Within HISS, a (010)-oriented surface of monoclinic Ag2HgSnS3Te (Cm) (t_film = 4.1 Å) is found to have a conduction band minimum below the vacuum level of 4.5 eV. Within r²SCAN+D3(BJ), a (11-20)-oriented surface of rhombohedral InAl2B2As5 (R3m) (t_film = 7.6 Å) is found to have a conduction band minimum below the vacuum level of 4.3 eV. Within optPBE-vdW, a (001)-oriented surface of β-PbO2 (P42/mnm) (t_film = 5.1 Å) is found to have a conduction band minimum below the vacuum level of 6.3 eV. Within AM05, a (010)-oriented surface of monoclinic LuHOSe (P21/m) (t_film = 3.9 Å) is found to have a conduction band minimum below the vacuum level of 1.9 eV. A sheet of Ga4Te2SeS was studied in PBEsol+D3(BJ), where its conduction band minimum below the vacuum level equals 4.1 eV. Within DFT-r2SCAN, a (010)-oriented surface of orthorhombic Cs2PdS2 (Immm) (t_film = 18.4 Å) is found to have a conduction band minimum below the vacuum level of 3.0 eV. A (11-20)-oriented surface of hexagonal BaCuSb (P63/mmc) (t_film = 6.8 Å) was studied in r²SCAN+D3(BJ), where its conduction band minimum below the vacuum level equals 2.9 eV. Within DFT-HSE06, a (11-20)-oriented surface of hexagonal YAlCO (P63mc) (t_film = 5.1 Å) is found to have a conduction band minimum below the vacuum level of 2.4 eV. Within optB88-vdW, a (010)-oriented surface of monoclinic KHO (P21/c) (t_film = 5.9 Å) is found to have a conduction band minimum below the vacuum level of 0.4 eV. Within DFT (LDA), the (110) surface of BeCN2 (I-42d) (8.1 Å film) is found to have a conduction band minimum below the vacuum level of 2.2 eV. Within DFT-PBEsol, a (11-20)-oriented surface of rhombohedral NaCd4As3 (R-3m) (t_film = 4.4 Å) is found to have a conduction band minimum below the vacuum level of 3.9 eV. The (11-20) surface of Cd3HgS2Te2 (P3m1) (6.5 Å film) was studied in DFT-PBEsol, where its conduction band minimum below the vacuum level equals 4.0 eV. Within DFT (LDA), a (10-10)-oriented surface of trigonal SrCa2O3 (P-3m1) (t_film = 6.0 Å) is found to have a conduction band minimum below the vacuum level of 0.4 eV. A sheet of Hf3S5Te (P31m) (2 layers) was studied in rVV10 (remark: doubtful), where its conduction band minimum below the vacuum level equals 5.1 eV. A two-dimensional (2D) nanosheet of monoclinic NaTaOCl4 (C2/m) (2-layer stack) was studied in optB88-vdW (remark: doubtful: the cells may differ in a second way, such as a distortion that only some of them made, so their differences needn't come from the stated change), where its conduction band minimum below the vacuum level equals 5.0 eV. A (100)-oriented surface of tetragonal CsCdAs (P4/nmm) (t_film = 11.5 Å) was studied in DFT-r2SCAN, where its conduction band minimum below the vacuum level equals 2.4 eV. A (100)-oriented surface of orthorhombic ordered In0.6Ga0.4P (Imm2) (t_film = 8.0 Å) was studied in WC, where its conduction band minimum below the vacuum level equals 4.1 eV. Within HISS, a two-dimensional (2D) nanosheet of monoclinic HfZrS2Te2 (Cm) (thickness 1 layer) is found to have a conduction band minimum below the vacuum level of 4.9 eV. Within r²SCAN+D3(BJ), a two-dimensional (2D) nanosheet of monoclinic MgSn3O4 (C2/m) (thickness 1 layer) is found to have a conduction band minimum below the vacuum level of 2.6 eV. A (010)-oriented surface of orthorhombic CdHg2S2Se (Cmc21) (t_film = 10.9 Å) was studied in DFT-HSE06, where its conduction band minimum below the vacuum level equals 4.6 eV. The (110) surface of half-Heusler VRuSb (F-43m) (8.4 Å film) was studied in MVS, where its conduction band minimum below the vacuum level equals 4.4 eV. Within HISS, the (100) surface of Na2CdSiSe4 (I-42m) (11.2 Å film) is found to have a conduction band minimum below the vacuum level of 3.4 eV. Within SCAN+rVV10, a (11-20)-oriented surface of rhombohedral Cd5SSeTe3 (R3m) (t_film = 8.9 Å) is found to have a conduction band minimum below the vacuum level of 4.1 eV. A (001)-oriented surface of cubic HfS2 (Fd-3m) (t_film = 5.1 Å) was studied in DFT-HSE06, where its conduction band minimum below the vacuum level equals 4.1 eV. A (100)-oriented surface of tetragonal TiGeO4 (I-4m2) (t_film = 5.6 Å) was studied in DFT-HSE06, where its conduction band minimum below the vacuum level equals 4.0 eV. Within r²SCAN+D3(BJ)-ATM, a sheet of WMoSSe3 (P21/m) (1 layer) (remark: doubtful) is found to have a conduction band minimum below the vacuum level of 4.0 eV. A (110)-oriented surface of monoclinic Mg2Cr2O7 (C2/m) (t_film = 9.9 Å) was studied in DFT-r2SCAN, where its conduction band minimum below the vacuum level equals 4.6 eV. A (001)-oriented surface of monoclinic UPb2TeO8 (P21/c) (t_film = 11.9 Å) was studied in LDA+U, where its conduction band minimum below the vacuum level equals 3.6 eV. Within r²SCAN+D3(BJ), a (010)-oriented surface of monoclinic Ca5As4P4 (C2/m) (t_film = 18.1 Å) is found to have a conduction band minimum below the vacuum level of 2.4 eV. A two-dimensional (2D) nanosheet of trigonal CoCl3 (P-31m) (4-layer stack) was studied in DFT-r2SCAN, where its conduction band minimum below the vacuum level equals 5.5 eV. A (100)-oriented surface of tetragonal BaAl2S4 (P4/nbm) (t_film = 7.7 Å) was studied in DFT-HSE06, where its conduction band minimum below the vacuum level equals 2.5 eV. Within r²SCAN+rVV10, a two-dimensional (2D) nanosheet of monoclinic YGaI4 (C2/m) (thickness 1 layer) is found to have a conduction band minimum below the vacuum level of 3.9 eV.